Calculated properties

Ag2 Cu1 (space group P4/nmm), (101) surface plane, 8.2 Å film by r²SCAN -> surface energy σ 1.15 J m-2
Al2 In1 N5 Sc2 (space group Imm2), (010) surface plane, 4.4 Å film by MACE-MPA-0 (machine-learned potential) -> surface energy σ 0.83 J m-2
As1 S2 Y3 (space group Immm), (100) surface plane, 3.9 Å film by SevenNet-l3i5 (machine-learned potential) -> surface energy σ 1.03 J m-2
Cd1 Pb2 Se1 Te2 (space group P3m1), (112̄0) surface plane, 8.7 Å film by HSE06 -> surface energy σ 0.14 J m-2
K2OsO2Cl4 (space group I4/mmm), (101) surface, 5.4 Å film by SevenNet-l3i5 (machine-learned potential) -> surface energy σ 0.04 J m-2
Ti2Si (space group P63/mmc), (11-20) surface, 8.8 Å film by r²SCAN -> surface energy σ 1.99 J m-2
As1 In5 N1 P3 (space group Cm), (010) surface plane, 4.0 Å film by LDA (remark: doubtful: it includes the strain energy of another functional's geometry) -> surface energy σ 0.62 J m-2
AlB2P2As (space group I-4m2), (100) surface, 3.4 Å film by SCAN (remark: doubtful: it includes the strain energy of another functional's geometry) -> surface energy σ 0.81 J m-2